First-principles data

| formula | symmetry | system | theory | remark | onset temperature of the fully disordered phase (ML-potential cluster expansion) [K] |
|---|---|---|---|---|---|
| RhSbAs | P2_1/c, #14 | pair: As Sb | PET-MAD, in a cluster expansion on structures that the potential relaxed and DFT didn't | or higher | 4000 |